Computed values

| crystal | symmetry | method | result |
|---|---|---|---|
| S12Ta7 | C2/m | r2SCAN+rVV10 | shortest Ta–S distance 2.45 Å |
| Ba5H(BO3)3 | C2221 | DFT (r2SCAN) | shortest B–O distance 1.38 Å; shortest Ba–O distance 2.62 Å; shortest Ba–H distance 2.91 Å |
| Cd2Cl7CsK2 | I4/mmm | r2SCAN+rVV10 | shortest Cd–Cl distance 2.54 Å; shortest K–Cl distance 3.03 Å; shortest Cs–Cl distance 3.66 Å |
| BaBiEu2Na3Sb2 | Amm2 | r2SCAN+rVV10 | shortest Na–Bi distance 3.10 Å; shortest Na–Sb distance 3.12 Å; shortest Eu–Bi distance 3.43 Å; shortest Ba–Sb distance 3.56 Å |
| Ag7AlF12 | P-1 | DFT (r2SCAN) | shortest Al–F distance 1.81 Å; shortest Ag–F distance 2.12 Å |
| Hg3I2Te2 | C2/c | r2SCAN+rVV10 | shortest Hg–Te distance 2.70 Å; shortest Hg–I distance 3.02 Å |
| Ba5Pt3Sr | P2/m | DFT (r2SCAN) | shortest Sr–Pt distance 3.07 Å; shortest Ba–Pt distance 3.12 Å |
| SrLa2Mg | P4mm | DFT (r2SCAN) | shortest La–Mg distance 3.46 Å; shortest Sr–Mg distance 3.63 Å; dNN(La–La) 3.66 Å |